copper substituting for scandium at the Σ3 (112)[11̄0] symmetric tilt grain boundary in L1_2 Al₃Sc (solute swapped for a Sc atom 0.4 Å from the plane of the boundary, one per 1.64 nm² of boundary area) was studied in DFT-r2SCAN (remark: not checked against measurements; the solute relaxes over 1 Å off that site), where its solute binding energy relative to a substitutional site in bulk Al₃Sc, negative if bound equals -1.23 eV.
Within ωB97X-D3(BJ), gaseous InBr⁺ (doublet, cation of: indium monobromide) is found to have a d(In–Br) of 2.426 Å.
Within r2SCAN+rVV10, pyridine adsorbed on a free monolayer of WSe2 (not dissociated, surface concentration 0.66E14 cm-2) is found to have a net QTAIM charge of the adsorbate of 0.00 e and a ΔE_vac on adsorption of -0.12 eV.
Within DFT-r2SCAN, an O atom (bonded to 3 In and 1 Ga; 2.89 Å from the defect) at interstitial H (charge -1; as a hydroxyl; nearest metals Zn at 2.5 Å, Ga at 2.6 Å, Ga at 2.6 Å, Zn at 2.7 Å and In at 3.0 Å) in non-crystalline InGaZnO₄ (remark: such values missed their lab check; a learned potential made the glass; it may ionize in a larger cell; metals trap two of the electrons, and in HSE06 such forms are almost never as stable as charge +1; includes a lasting rearrangement of the glass) is found to have a NQCC C_Q for ¹⁷O of -2.27 MHz and a ηQ of 0.57.
gaseous SI⁺ (triplet, cation of: sulfur monoiodide) was studied in r2SCAN-D4//ωB97X-D3(BJ) (remark: the singlet is spin-contaminated, so the true gap is probably about twice this), where its electronic energy difference (singlet minus triplet) equals 0.28 eV.
Within RPBE ΔSCF on r2SCAN+rVV10 geometries, a surface Ti atom (bonded to 5 N, and to N of the adsorbate; 0.1 Å below the adsorbate-free surface's top heavy atom) beside intact adsorbed trisilylamine on pristine TiN(100) (surface coverage 0.86 nm⁻²) (remark: its lab check passed, but had no case like this; at best metastable, as a reacted form is lower) is found to have a Ti 2p3/2 relative binding energy (substrate line set to zero) of -0.09 eV.
Within r2SCAN+rVV10, the band of the bend of OH bonded to two Hf (the higher in wavenumber of 2 such; one mode per cell) at the reacting site after the step O-H* + SiMe2(NMe2)2 → O-SiMe2(NMe2)* + HNMe2 on hydroxylated monoclinic HfO₂(1̄11) with terminal and bridging OH densities of 2.3 and 2.3 nm⁻² respectively (computational cell 1.3 nm² in area) (remark: such values missed their lab check in r2SCAN+rVV10; the product may have lower forms) is found to have an ω_harm of 934 1/cm and an ω_harm (D in place of H) of 682 1/cm.
Within r2SCAN+rVV10, the reaction O-TaCl4* + BEt3 → O-TaEtCl3* + BEt2Cl (ligand swap with a co-reactant; following O-H* + TaCl5 → O-TaCl4* + HCl; the grafted Ta is bonded to one O and one OH of the surface) on α-cristobalite SiO₂(101) surface with a single-silanol density of 4.9 nm⁻² (slab model with a 1.63 nm² lateral cell) (remark: not checked against measurements; a higher saddle may lie on the way) is found to have an activation barrier relative to the adsorbed state of 1.22 eV, an ETS − E(separated reactants) of 0.62 eV, a reverse barrier from the adsorbed products of 0.54 eV and an overall energy barrier including desorption (largest rise from any state to a later one) of 1.22 eV.
The reaction P-O + HF → P-F + H-O of one molecule with one P-O bond in BPSG with an atomic ratio B:P:Si = 3:2:14 (modeled as Si₂₈B₆P₄O₇₅) (one typical site, d(P–O) = 1.56 Å, ∠P–O–Si = 151°, attacked P coordination 4 O, leaving O coordination 1 P + 1 Si) was studied in r2SCAN+rVV10 (remark: the glass is a bond-switching model; other bonds change too; the highest of 3 saddles; the H passes by way of another atom; a higher saddle may lie on the way), where its transition-state ΔZPE with respect to the free molecule and the bare glass equals 0.05 eV.
the elementary step *SiCH₂CHCH₂ → *CH₂CHCH₂ + *Si on the Co/Si-terminated (100) facet of CoSi was studied in harmonic transition-state theory on r2SCAN+rVV10//rev-vdW-DF2 (remark: the same calculation in rev-vdW-DF2 missed its lab check on barriers; the slab's lower magnetic state isn't used), where its log10 of the forward rate coefficient in s⁻¹ at 200 °C equals 4.5, its log10 of the forward rate coefficient in s⁻¹ at 300 °C equals 5.9, its log10 of the forward rate coefficient in s⁻¹ at 400 °C equals 6.9 and its log10 kb (s⁻¹ per site, unit coverages) at 300 °C equals 5.7.
Within transition-state theory on rev-vdW-DF2//r2SCAN+rVV10, the reaction Hf(NMe2)4 → C8H23HfN4* + H* (by C-H scission; Hf(NMe2)4 = tetrakis(dimethylamido)hafnium) at a full inhibitor layer of hexafluoroacetylacetone (enol) (bound by Hhfac → C5HO2F6* + ½ H2; 2.5 per nm²) on bare Ru(0001) (1.57 nm² cell, gas at 10 Pa) (remark: not checked against measurements; a product has no bond to the surface, and might desorb; the inhibitors move aside, over an unknown barrier; with estimated vibrations) is found to have a log kb (base 10, backward reaction, s⁻¹) at 250 °C of 1.1.
The etch step *MoCl + *Cl → MoCl2(g) (the Mo is an adatom, and takes Cl from the terrace) on Mo(110) with 3.6×10¹⁴ cm⁻² Cl adsorbed on the terrace (periodic surface cell, 1.12 nm² in area) was studied in RPBE//r2SCAN+rVV10 (remark: not checked against measurements; a lower path may exist), where its activation barrier equals 0.89 eV and its reverse barrier from the adsorbed products equals 0.89 eV.
Within r2SCAN+rVV10, a substrate-free Hf₀.₅Zr₀.₅O₂ film with a thickness of 6 cation layers, cut parallel to the (100) plane of the polar Pca21 crystal (polarization along c, alternating Hf and Zr planes, 1 O per 26 Å² cell on each surface replaced by 2 Cl each) (remark: not checked against measurements) is found to have a polar displacement at the film centre normalised to bulk, projected on the bulk polarisation direction of 104 %, a size of the in-plane polar shift between the cation and anion sublattices in the middle of the film of 0.301 Å and a mid-film polar displacement δz (cations relative to anions, z toward the positive face) of 0.006 Å.
Within r2SCAN-D4//ωB97X-D3(BJ), I atom loss from gaseous LaI₂ to form LaI (remark: not checked against measurements; includes a large, rough spin-orbit shift; a ground state's spin is unsure) is found to have a BDE at 0 K of 3.78 eV.
Within DFT-r2SCAN, the Ta-terminated rock-salt TaN(111) / bcc W(110) junction (bottom-to-top order, 5:6 surface-cell match, maximum strain 1%, 19° twist between close-packed rows of successive crystals) (remark: an idealized interface) is found to have a net Bader charge on the lower TaN per unit interface area of 2.6 e/nm² and an areal Bader charge density of the top W of -2.6 e/nm².
Within DFT-r2SCAN, Bi at the Σ9 (221)[1-10] symmetric tilt grain boundary in fcc Cu (one solute atom per 0.77 nm²) (remark: only its sign was checked against measurements) is found to have a Rice-Wang change in cleavage work per impurity atom (negative when embrittling), impurity at its minimum-energy site on either cleaved surface of -2.49 eV and a ΔW_sep per unit area with the solute on its preferred fracture surface, at the most stable site of -0.52 J/m^2.
Within RPBE//rev-vdW-DF2, the reaction SiHBr2* → SiHBr* + Br* on Si-terminated Mo3Si(110) (remark: the top lies below the separated reactants or products) is found to have a forward activation barrier from the adsorbed reactant of -0.07 eV.
gaseous nBuSH⁺ (doublet, cation of: 1-butanethiol) was studied in ωB97X-D3(BJ), where its shortest carbon–hydrogen bond length equals 1.098 Å, its length of the longest C–H bond equals 1.129 Å, its smallest carbon-carbon bond distance equals 1.517 Å, its maximum C-C bond length equals 1.539 Å, its length of the C–S bond equals 1.789 Å and its length of the S–H bond equals 1.353 Å.
one Na atom on a free-standing trigonal-prismatic (1H) WS₂ monolayer missing one S atom from its upper face was studied in r2SCAN+rVV10 (remark: this method missed its lab check), where its E_sheet + E_free atom − E_sheet+atom at the most stable site equals 2.19 eV, its energy at the penetration transition state, referenced to the free atom equals 6.44 eV, its most favorable site energy measured from bulk sodium equals -1.06 eV, its transition-state energy for passing through the sheet, relative to bulk Na equals 7.58 eV, its energy at the most stable site relative to an adatom on the pristine sheet equals -1.15 eV and its energy of the penetration transition state referenced to the adatom on the pristine sheet equals 7.49 eV.
Within ωB97M-V/SMD//B3LYP-D4, the first transition state in the aqueous cleavage of the Si-O bond of Si(OSiH3)2(CH3)-OSiH3 (a cluster model of a low-k organosilicate) by H3PO4 (3 further explicit waters, etchant at 1 mol/L, associative path; at this point: Si-O forms) is found to have a Si-O Wiberg bond order (bond to the leaving group) of 0.58, an intrinsic atomic orbital partial charge on the central silicon atom of 1.76 e, a leaving O atom charge (IAO) of -1.02 e and a forming-bond Si–O Wiberg index of 0.30.
Interstitial Mg in Ta3N5 (Cmcm) (with the pure elements as reservoirs) was studied in r2SCAN with HSE06 band edges (remark: a lower state may be missing; not checked against measurements), where its formation energy for EF in the middle of the band gap equals -2.46 eV and its q minimizing the formation energy E_f(q) at EF = Eg/2 above the VBM equals 2 e.
Within ωB97M-V/SMD//B3LYP-D4 with 12 explicit outer waters plus a DLPNO-CCSD(T) correction found without them, the reaction between neutral CH₄N₂O and the [Cu(H₂O)₄]⁺ cation in water that yields [Cu(CH₄N₂O)(H₂O)₂]⁺ and releases 2 H₂O (ligand, in any protonation state: urea) (remark: the same calculation in ωB97M-V/SMD missed its lab check; the method's mean absolute error on like measurements is 2.3 log units) is found to have a log₁₀ K_bind (25 °C) of 2.2.
Within r2SCAN+rVV10, a bilayer of H-WSTe (S-W-Te from the bottom) on MoSe2 sliding from AbA BcB to AbA CaC stacking (atomic planes listed from the bottom, A/B/C for anions, layers strained to share one in-plane unit cell) (remark: not checked against measurements) is found to have a unit cell length a of 3.326 Å, a MoSe₂ layer biaxial strain of 0.72 %, a biaxial strain of the H-WSTe (S-W-Te from the bottom) layer of -0.72 %, a magnitude of the electrostatic potential step across a lone H-WSTe layer on this lattice of 1.475 V, a change in the electrostatic potential discontinuity, top-side minus bottom-side vacuum of 129.1 mV and a switchable out-of-plane polarization P_2D (half the absolute change in dipole per area) of 0.571 pC/m.
Within RPBE on r2SCAN+rVV10 geometries, the MoN(0001)/w-Ga₀.₆₇Sc₀.₃₃N(0001)/MoN(0001) junction in short circuit with N termination of both electrodes (8-cation-layer monodomain film, minority cations ordered in zigzag chains, sharp interfaces, NiAs-structure MoN electrodes strained to the film lattice) (remark: the same calculation in r2SCAN+rVV10 missed its lab check; an electrode reconstructed; includes any change in the interface's bonding) is found to have a change in electron barrier height on polarisation reversal (pointing away from the electrode minus towards it) of 0.23 eV.